hexagonal WMo2Se2Te4 (P-6m2), Sb atom occupying a W lattice site, 1 in 4 / DD-r2SCANH (remark: doubtful: the k-mesh, or the interpolation on it, may be too coarse) / computed widest DOS gap near the Fermi level EF: 0.225 eV / total magnetic moment per cell: 0.500 μB / highest spin magnetic moment among all atomic sites: 0.102 μB
trigonal BaMgAsH (P3m1) / SevenNet-0 (machine-learned potential) / atomic volume: 23.1 A^3/atom
cubic PuPt2 (Fd-3m), Co atom occupying a Pt lattice site, 1 in 16 / rVV10 (remark: doubtful) / N(E) within ~0.4 eV of EF: 2.123 states/eV per atom / spin polarization near EF: 78.18 % / total magnetic moment per cell: 40.44 μB / highest spin magnetic moment among all atomic sites: 4.997 μB
tetragonal Ti2Pt2Pd (P4/mbm), (100) slab, 3.6 Å film / MACE-MPA-0 (machine-learned potential) / γ_surf: 1.48 J m⁻²
orthorhombic Sr2Ir4InSb3 (C222), Ge atom occupying a Sb lattice site (4-fold site), 1 in 9 / HSE06 / N(E) within ~0.4 eV of EF: 0.415 states/eV per atom
monoclinic MgSiPAs (Cc) / SCAN / direction-averaged hole mass mh (harmonic mean): 0.319 m0
Nb3S (C2), Zr substituting for Nb (4-fold site), 1 in 24 / r²SCAN / N(E) within ~0.4 eV of EF: 0.609 states/eV per atom
orthorhombic Cd2GeSe4 (Fmm2) / r²SCAN / atomic volume: 28.8 A^3/atom
rhombohedral MnNiF6 (R-3), (11-20) slab, 9.9 Å film / r2SCAN+rVV10 (remark: doubtful: it includes the strain energy of another functional's geometry) / γ_surf: 1.29 J m⁻²
In2Te, (100) film, about 9 Å thick, with Au for the outermost In / HSE06 / N(E) within ~0.2 eV of EF: 0.452 states/eV per atom
La3Rh2In3 (P31m), Hg substituting for In, 1 in 9 / PBEsol / substitutional energy: -0.09 eV
tetragonal TaRhNiCu (I-4m2), (100) slab, 7.6 Å film / PBEsol / vacuum work function: 4.69 eV
tetragonal RbCl2F (P4/mmm), neutral Li interstitial, 32-atom cell, from the pure elements / SevenNet-0+D3(BJ) (machine-learned potential) / ΔEf: -3.14 eV
orthorhombic GaAl2PSb2 (Imm2), (100) slab, 4.2 Å film / r2SCAN+SOC (remark: doubtful: it includes the strain energy of another functional's geometry) / γ_surf: 0.53 J m⁻²
cubic AuInSn (F-43m), (110) slab, 11.7 Å film / HSE06 (remark: doubtful: it includes the strain energy of another functional's geometry) / γ_surf: 0.56 J m⁻²
tetragonal FeAuZn (P4/nmm), (110) slab, 8.3 Å film / r²SCAN / nearest-neighbor distance averaged over all atoms: 2.528 Å / extent of the slab's atomic coordinates along the surface normal: 6.755 Å / min. internuclear distance: 2.379 Å